First-principles data

S8 Sn3 Zr1 (space group P2/m, monoclinic) was studied in PBE+D3(BJ), where its mean spacing of the layers equals 5.778 Å.
YCI (space group C2/m) was studied in r²SCAN+D3(BJ), where its mean spacing of the layers equals 10.47 Å.
Within r²SCAN+D3(BJ), S1 Se1 W1 (space group Cm, monoclinic) is found to have a mean spacing of the layers of 6.393 Å.
ordered Hf0.5Zr0.5S2 (space group C2/m, monoclinic) was studied in r²SCAN+D3(BJ), where its mean spacing of the layers equals 5.860 Å.
Within PBE+D3(BJ), Ga4 S1 Se1 Te2 (space group Cm, monoclinic) is found to have a mean spacing of the layers of 8.120 Å.
Within r²SCAN+D3(BJ), ordered SnS0.5Se1.5 (space group P21/m, monoclinic) is found to have a mean spacing of the layers of 6.170 Å.
In4Se3S (space group Cm) was studied in r²SCAN+D3(BJ), where its mean spacing of the layers equals 8.375 Å.
Bi1 S3 Sb1 (space group C2/m, monoclinic) was studied in PBE+D3(BJ), where its mean spacing of the layers equals 8.885 Å.
S3 Se3 Sn2 V1 (space group Cm, monoclinic) was studied in PBE+D3(BJ), where its mean spacing of the layers equals 5.664 Å.
ordered WS0.5Se1.5 (space group C2/m, monoclinic) was studied in r²SCAN+D3(BJ), where its mean spacing of the layers equals 6.480 Å.
NbMoS4 (space group C2/m) was studied in PBE+D3(BJ), where its mean spacing of the layers equals 5.938 Å.
Within PBE+D3(BJ), ordered Sb2Se1.5Te1.5 (space group Pm, monoclinic) is found to have a mean spacing of the layers of 12.21 Å.